Calculations on tetragonal BaNiPF [No. 129] with MACE-MPA-0 (machine-learned potential) (remark: doubtful: it relaxed to a cell whose proportions differ from the given one's by over 8%) yield a shear modulus (Hill average) of 57.36 GPa, a Young's modulus (Hill average) of 142.3 GPa, an elastic constant C11 of 122.8 GPa, an elastic constant C12 of 37.00 GPa, an elastic constant C13 of 72.42 GPa and an elastic constant C33 of 317.3 GPa.
Calculations on hexagonal intermetallic Mg3Ru [No. 194] with HSE06 hybrid DFT (remark: without LO-TO splitting) yield a top optical phonon of 369 cm-1.
With optB86b-vdW, we obtain for Hf2InGa [P4/mmm] a density of states within about 0.2 eV of the Fermi level of 0.686 states/eV per atom.
Calculations on tetragonal indium telluride (In2Te5) [No. 87] with r2SCAN meta-GGA yield an energy of formation of -0.3 eV/atom. As measured, In2Te5 (phase not stated) has a formation enthalpy of -175.3 kJ/mol (298.15 K).
With MS1, we obtain for trigonal LaHgO6I [No. 149] an energy of formation of -1.3 eV/atom.
With DFT (PBEsol), we obtain for tetragonal ordered AgSi0.5Sn0.5 [No. 123] (at the lattice parameters of Ag2GaSn) a density of states within about 0.2 eV of the Fermi level of 0.361 states/eV per atom, a Drude plasma energy (mean over directions) of 8.296 eV, a Drude plasma energy (in the basal plane) of 8.608 eV, a Drude plasma energy (along c) of 7.634 eV, a resistivity times mean free path, ρλ (mean over directions) of 9.074 10⁻¹⁶ Ω m² and a resistivity times mean free path, ρλ (in the basal plane) of 8.436 10⁻¹⁶ Ω m².
With r²SCAN-L, we obtain for tetragonal GePtO4 [No. 109] a hole mass (harmonic mean over directions) of 1.931 m_e.
With r²SCAN+D3(BJ)-ATM, we obtain for BaCu2TiO3Se [P1] an energy of formation of -1.9 eV/atom.
Calculations on orthorhombic ordered Hf1.5Ti0.5Pb [No. 42] with rev-vdW-DF2 yield a density of states within about 0.2 eV of the Fermi level of 0.495 states/eV per atom.
With r2SCAN meta-GGA, we obtain for orthorhombic gallium aluminum arsenide (GaAl2As3) [No. 20] (remark: without LO-TO splitting) a top optical phonon of 387 cm-1.
With PET-MAD-S 1.6 (machine-learned potential), we obtain for monoclinic Ca2N2F [No. 15] a shear modulus (Hill average) of 36.42 GPa, a Young's modulus (Hill average) of 92.61 GPa, a Poisson's ratio (Hill average) of 0.271, a longitudinal speed of sound in a polycrystal of 6.365 km/s, a transverse speed of sound in a polycrystal of 3.566 km/s and an elastic Debye temperature of 481.9 K.
With HSE06 hybrid DFT, we obtain for CsAgCdO2 [C2/m] a density of 6.067 g/cm³, a mean distance to the nearest neighbour of 2.248 Å, a lattice constant a of 13.92 Å, a lattice constant b of 3.808 Å, a lattice constant c of 9.504 Å and a β of the conventional cell of 123.1 °.